DFT results

SCAN run on Al2YLaO6 in #123 (remark: doubtful: it includes the strain energy of another functional's geometry) finished: formation energy per atom = -3.68 eV/atom
r2SCAN meta-GGA run on ordered Sr0.8Ba0.2S in #139 finished: electron band mass = 0.45 m_0
r2SCAN meta-GGA run on Mn2Mo3Pt2Ni3 in P4/mmm, -1% biaxial strain in the (110) plane (remark: doubtful) finished: magnetic moment per atom = 0.88 μ_B/atom
r²SCAN+D3(BJ) run on Sc3SiS2 in Immm, -0.5% biaxial strain in the (001) plane finished: D(E) averaged from about 0.2 eV below to about 0.2 eV above EF = 0.286 states/eV per atom, strain energy = 0.597 meV atom⁻¹, mean in-plane stress (negative in compression) = -1.059 GPa
PET-MAD-S 1.6 (machine-learned potential) run on Pb2GeHgTe4 in Cmmm finished: atomic volume = 31.8 Å^3/atom
PET-MAD-S 1.6+D3(BJ) (machine-learned potential) run on Hg2PbMgTe4 in #121 finished: stiffness matrix element C44 = 2.74 GPa, Poisson's ratio (Hill) = 0.449, polycrystalline P-wave velocity = 2.541 km/s, S-wave velocity of the polycrystalline material = 0.776 km/s, Debye temperature from elastic constants = 78.77 K
r2SCAN meta-GGA run on AgLiIn2Te4 in Fmm2 (remark: doubtful: it includes the strain energy of another functional's geometry) finished: total energy with respect to the I-4-ordered phase = 8.298 meV atom⁻¹
v2-sregTM run on CuAuSn in I4/mmm, +2% biaxial strain in the (001) plane finished: D(E) averaged from about 0.2 eV below to about 0.2 eV above EF = 0.319 states/eV per atom
GGA-PBEsol run on Pd2Ni5Mn in #139 finished: magnetic moment per atom = 0.77 μ_B/atom
r2SCAN meta-GGA run on vanadium dioxide in #14 finished: magnetic moment per atom = 0.33 μ_B/atom
r2SCAN meta-GGA run on ZrHfI4Cl2 in #5 (remark: doubtful) finished: D(E) averaged from about 0.2 eV below to about 0.2 eV above EF = 0.307 states/eV per atom
DD-r²SCANH run on C16H22O8 in P-1, at 3 GPa finished: calculated bandgap = 5.30 eV
PBEsol+SOC run on Co2MgCaSi2 in #164, at 9 GPa finished: D(E) averaged from about 0.2 eV below to about 0.2 eV above EF = 0.645 states/eV per atom, maximum local spin moment = 0.201 Bohr magnetons, magnitude of the largest atomic orbital magnetic moment = 0.003 Bohr magnetons
r2SCAN meta-GGA run on cadmium pyroniobate in #12 finished: electron band mass = 1.44 m_0
PET-OMat-S (machine-learned potential) run on In3PtPd2Ti3 in #189, +1.2% uniaxial strain along [0001] finished: strain energy = 0.127 meV atom⁻¹, uniaxial stress (tension positive) = 0.209 GPa
HSE06+D3 run on SiHBr3 in #173, at 2 GPa (remark: without LO-TO splitting) finished: highest phonon wavenumber at q = 0 (without LO–TO splitting) = 2350 cm^-1
r2SCAN meta-GGA run on InMo4Ti in #216, on the lattice of TiFe4In finished: mean NN distance = 2.585 Å, average Mo-site bond length (6 nearest neighbors) = 2.445 Å
r2SCAN meta-GGA run on In2Au in #140 finished: D(E) averaged from about 0.2 eV below to about 0.2 eV above EF = 0.366 states/eV per atom
N12-SX run on Pd2TiZrSi2 in #115, P-4m2 order with 100% unlike pairs finished: calculated bandgap = 1.12 eV
LAK run on ScRhCoGe in F-43m, at 15 GPa finished: calculated bandgap = 0.00 eV
OFR2 run on Cd6PtSr in #123 finished: D(E) averaged from about 0.2 eV below to about 0.2 eV above EF = 0.496 states/eV per atom
PBE0 run on Cd2Mg2Cs4Sb3As in #42, at 1.5 GPa finished: calculated bandgap = 1.53 eV
MACE-MPA-0 (machine-learned potential) run on Ni4RhHf5 in #123 (remark: without LO-TO splitting) finished: highest phonon wavenumber at q = 0 (without LO–TO splitting) = 134 cm^-1
r2SCAN meta-GGA run on distrontium cuprate in #71 finished: maximum first-shell Sr–neighbour separation r_max = 2.639 Å
r2SCAN meta-GGA run on PdSrTe in #109 (remark: doubtful: the gap is so narrow that the bands may be inverted) finished: electron band mass = 0.81 m_0
TM run on Pt2Zn4GaSi in P-6m2 finished: D(E) averaged from about 0.4 eV below to about 0.4 eV above EF = 0.175 states/eV per atom
GGA-PBEsol run on Ag2LaSbO2Se2 in #99 finished: lowest zone-center optical phonon frequency (negative if imaginary) = -96.23 cm^-1
r2SCAN meta-GGA run on Ni2VAl in Fm-3m finished: D(E) averaged from about 0.2 eV below to about 0.2 eV above EF = 0.820 states/eV per atom, average Fermi velocity = 2.598 10⁵ m/s
rev-vdW-DF2 run on tin selenide in #44 (remark: doubtful) finished: b = 6.043 Å
optB86b-vdW run on FeV3 in #223, on the lattice of V3Rh (remark: doubtful) finished: D(E) averaged from about 0.2 eV below to about 0.2 eV above EF = 0.889 states/eV per atom
GGA-PBEsol run on MnFe4Pt3 in Pm, +1% biaxial strain in the (001) plane finished: maximum first-shell Mn–neighbour separation r_max = 2.734 Å, relative change in the (001) interplanar spacing = -0.635 %
PET-OMat-S (machine-learned potential) run on Pt5Ni4Co in P4/mmm finished: shear modulus (VRH average) = 87.19 GPa, Hill-averaged Young's modulus = 228.6 GPa, stiffness matrix element C11 = 348.3 GPa, stiffness matrix element C12 = 119.9 GPa, stiffness matrix element C13 = 158.2 GPa, stiffness matrix element C33 = 255.0 GPa